Simulation summary

one-shot HSE06 on r2SCAN+rVV10 orbitals and geometries gives a free-standing (101) film of 6 cation layers cut from tetragonal (P42/nmc) Hf0.5Zr0.5O2 (indexed on a 3.6 × 3.6 × 5.2 Å cell, Hf and Zr in alternate planes, with 2 H2O taken up on each face, doped with 1 Si for Hf per 45 Å² cell, dopants in the outermost cation layer at the face with the higher vacuum level before doping) (remark: the same calculation in r2SCAN+rVV10 missed its lab check) a segregation energy from the film's middle (negative if favorable) of -0.548 eV per Si.